DFT results

## C15H13N3O2S (P-1)
r²SCAN+rVV10 shifted to the HSE06 gap results
zero-frequency electronic refractive index: 1.95
optical dielectric constant: 3.80
real refractive index (589 nm): 2.20
long-wavelength birefringence: 0.555
refractive-index anisotropy at 589 nm: 1.037
direct optical absorption onset E_onset at 1 μm⁻¹: 2.36 eV

## CuHF3 (P2_1/c)
r²SCAN shifted to the HSE06 gap results
zero-frequency electronic refractive index: 1.48
optical dielectric constant: 2.20
real refractive index (589 nm): 1.49
long-wavelength birefringence: 0.074
refractive-index anisotropy at 589 nm: 0.083
constringence: 54

## BaAsF5 (P-1)
r²SCAN shifted to the HSE06 gap results
zero-frequency electronic refractive index: 1.59
optical dielectric constant: 2.52
real refractive index (589 nm): 1.60
long-wavelength birefringence: 0.072
refractive-index anisotropy at 589 nm: 0.077
constringence: 57

## Bi2MgBa2 (Cmc2_1)
r²SCAN+rVV10 shifted to the HSE06 gap results
zero-frequency electronic refractive index: 3.22
optical dielectric constant: 10.4
real refractive index (589 nm): 4.11
long-wavelength birefringence: 0.037
refractive-index anisotropy at 589 nm: 0.411
direct optical absorption onset E_onset at 1 μm⁻¹: 1.11 eV

## Rb4Sb2S5 (Cm)
r²SCAN+rVV10 shifted to the HSE06 gap results
zero-frequency electronic refractive index: 2.03
optical dielectric constant: 4.13
real refractive index (589 nm): 2.14
long-wavelength birefringence: 0.125
refractive-index anisotropy at 589 nm: 0.155
constringence: 12

## Bi2SrK7B15O30 (R32)
r²SCAN shifted to the HSE06 gap + spin-orbit coupling results
zero-frequency electronic refractive index: 1.60
optical dielectric constant: 2.57
real refractive index (589 nm): 1.63
long-wavelength birefringence: 0.004
refractive-index anisotropy at 589 nm: 0.004
constringence: 38

## CdCeFrSe3 (Cmcm)
r²SCAN+rVV10 shifted to the HSE06 gap results
zero-frequency electronic refractive index: 2.13
optical dielectric constant: 4.53
real refractive index (589 nm): 2.20
long-wavelength birefringence: 0.084
refractive-index anisotropy at 589 nm: 0.097
constringence: 22

## GaLiI4 (P2_1/c)
r²SCAN+rVV10 shifted to the HSE06 gap results
zero-frequency electronic refractive index: 2.07
optical dielectric constant: 4.28
real refractive index (589 nm): 2.15
long-wavelength birefringence: 0.054
refractive-index anisotropy at 589 nm: 0.063
constringence: 17

## CrFr2F5 (P4/mmm)
r²SCAN+U shifted to the HSE06 gap results
zero-frequency electronic refractive index: 1.50
optical dielectric constant: 2.25
real refractive index (589 nm): 1.51
long-wavelength birefringence: 0.007
refractive-index anisotropy at 589 nm: 0.007
constringence: 77

## CeLiNaF6 (P-31c)
r²SCAN shifted to the HSE06 gap results
zero-frequency electronic refractive index: 1.51
optical dielectric constant: 2.28
real refractive index (589 nm): 1.53
long-wavelength birefringence: 0.063
refractive-index anisotropy at 589 nm: 0.067
constringence: 43

## Fr5Rb3H8 (R-3m)
r²SCAN+rVV10 shifted to the HSE06 gap results
zero-frequency electronic refractive index: 1.75
optical dielectric constant: 3.05
real refractive index (589 nm): 1.82
long-wavelength birefringence: 0.002
refractive-index anisotropy at 589 nm: 0.004
constringence: 12

## AlTl2NaF6 (R-3m)
r²SCAN shifted to the HSE06 gap results
zero-frequency electronic refractive index: 1.69
optical dielectric constant: 2.84
real refractive index (589 nm): 1.71
long-wavelength birefringence: 0.015
refractive-index anisotropy at 589 nm: 0.017
constringence: 37

## Rb2BaP2O6 (C2/m)
r²SCAN shifted to the HSE06 gap results
zero-frequency electronic refractive index: 1.64
optical dielectric constant: 2.70
real refractive index (589 nm): 1.66
long-wavelength birefringence: 0.003
refractive-index anisotropy at 589 nm: 0.004
constringence: 56

## KCd(NO2)3 (R3)
r²SCAN shifted to the HSE06 gap results
zero-frequency electronic refractive index: 1.68
optical dielectric constant: 2.84
real refractive index (589 nm): 1.72
long-wavelength birefringence: 0.004
refractive-index anisotropy at 589 nm: 0.006
constringence: 30

## Wadsley–Roth WNb12O33
r²SCAN shifted to the HSE06 gap results
zero-frequency electronic refractive index: 2.18
optical dielectric constant: 4.77
real refractive index (589 nm): 2.26
long-wavelength birefringence: 0.053
refractive-index anisotropy at 589 nm: 0.059
constringence: 21

## ScFe2Cl8 (Cm)
r²SCAN+U+rVV10 shifted to the HSE06 gap results
zero-frequency electronic refractive index: 1.91
optical dielectric constant: 3.64
real refractive index (589 nm): 1.89
long-wavelength birefringence: 0.181
refractive-index anisotropy at 589 nm: 0.135
direct optical absorption onset E_onset at 1 μm⁻¹: 1.64 eV

## InScCa2O5 (Cmc2_1)
r²SCAN shifted to the HSE06 gap results
zero-frequency electronic refractive index: 1.91
optical dielectric constant: 3.63
real refractive index (589 nm): 1.94
long-wavelength birefringence: 0.026
refractive-index anisotropy at 589 nm: 0.028
constringence: 35

## Ca2TeO5 (P2_1/c)
r²SCAN shifted to the HSE06 gap results
zero-frequency electronic refractive index: 1.83
optical dielectric constant: 3.35
real refractive index (589 nm): 1.86
long-wavelength birefringence: 0.029
refractive-index anisotropy at 589 nm: 0.029
constringence: 44

## C13H13ClN2O (P-1)
r²SCAN+rVV10 shifted to the HSE06 gap results
zero-frequency electronic refractive index: 1.99
optical dielectric constant: 3.96
real refractive index (589 nm): 2.19
long-wavelength birefringence: 0.711
refractive-index anisotropy at 589 nm: 0.966
direct optical absorption onset E_onset at 1 μm⁻¹: 2.54 eV

## Sr3B2O6 (Pnnm)
r²SCAN shifted to the HSE06 gap results
zero-frequency electronic refractive index: 1.66
optical dielectric constant: 2.75
real refractive index (589 nm): 1.67
long-wavelength birefringence: 0.021
refractive-index anisotropy at 589 nm: 0.022
constringence: 58

## Bi2F7 (P2_1/m)
r²SCAN+rVV10 shifted to the HSE06 gap results
zero-frequency electronic refractive index: 1.76
optical dielectric constant: 3.11
real refractive index (589 nm): 1.82
long-wavelength birefringence: 0.051
refractive-index anisotropy at 589 nm: 0.084
constringence: 15

## KNpO5C (P6_3/mmc)
r²SCAN shifted to the HSE06 gap results
zero-frequency electronic refractive index: 1.70
optical dielectric constant: 2.90
real refractive index (589 nm): 1.72
long-wavelength birefringence: 0.144
refractive-index anisotropy at 589 nm: 0.148
constringence: 65

## NiHg2Cs2Br8 (P-1)
r²SCAN+U+rVV10 shifted to the HSE06 gap results
zero-frequency electronic refractive index: 1.93
optical dielectric constant: 3.73
real refractive index (589 nm): 2.00
long-wavelength birefringence: 0.227
refractive-index anisotropy at 589 nm: 0.267
direct optical absorption onset E_onset at 1 μm⁻¹: 3.07 eV

## SmCuO2 (R-3m)
r²SCAN shifted to the HSE06 gap results
zero-frequency electronic refractive index: 2.06
optical dielectric constant: 4.24
real refractive index (589 nm): 2.15
long-wavelength birefringence: 0.138
refractive-index anisotropy at 589 nm: 0.176
constringence: 16

## RbClO4 (Pnma)
r²SCAN shifted to the HSE06 gap results
zero-frequency electronic refractive index: 1.54
optical dielectric constant: 2.38
real refractive index (589 nm): 1.55
long-wavelength birefringence: 0.008
refractive-index anisotropy at 589 nm: 0.008
constringence: 80
measured: refractive index 1.4701 (at 589 nm)

## CrIn2ZnO6 (P1)
r²SCAN+U shifted to the HSE06 gap results
zero-frequency electronic refractive index: 2.21
optical dielectric constant: 4.89
real refractive index (589 nm): 2.38
long-wavelength birefringence: 0.229
refractive-index anisotropy at 589 nm: 0.372
direct optical absorption onset E_onset at 1 μm⁻¹: 2.50 eV

## Re3S4Br (P2_1/c)
r²SCAN shifted to the HSE06 gap results
zero-frequency electronic refractive index: 2.85
optical dielectric constant: 8.12
real refractive index (589 nm): 3.15
long-wavelength birefringence: 0.146
refractive-index anisotropy at 589 nm: 0.229
direct optical absorption onset E_onset at 1 μm⁻¹: 2.57 eV

## KHI (R3m)
r²SCAN shifted to the HSE06 gap + spin-orbit coupling results
zero-frequency electronic refractive index: 1.73
optical dielectric constant: 3.00
real refractive index (589 nm): 1.77
long-wavelength birefringence: 0.014
refractive-index anisotropy at 589 nm: 0.014
constringence: 27

## Np2LiNa3Se6 (C2/m)
r²SCAN+rVV10 shifted to the HSE06 gap results
zero-frequency electronic refractive index: 2.40
optical dielectric constant: 5.76
real refractive index (589 nm): 2.65
long-wavelength birefringence: 0.177
refractive-index anisotropy at 589 nm: 0.306
direct optical absorption onset E_onset at 1 μm⁻¹: 2.29 eV

## Tl6ICl5 (C2/m)
r²SCAN+rVV10 shifted to the HSE06 gap results
zero-frequency electronic refractive index: 2.18
optical dielectric constant: 4.75
real refractive index (589 nm): 2.30
long-wavelength birefringence: 0.025
refractive-index anisotropy at 589 nm: 0.024
constringence: 12

## Sn2SrO3 (Pcca)
r²SCAN+rVV10 shifted to the HSE06 gap results
zero-frequency electronic refractive index: 2.01
optical dielectric constant: 4.05
real refractive index (589 nm): 2.12
long-wavelength birefringence: 0.146
refractive-index anisotropy at 589 nm: 0.200
constringence: 12

## La2FeGaO6 (P21/c)
r²SCAN+U shifted to the HSE06 gap results
zero-frequency electronic refractive index: 2.14
optical dielectric constant: 4.58
real refractive index (589 nm): 2.20
long-wavelength birefringence: 0.030
refractive-index anisotropy at 589 nm: 0.032
constringence: 27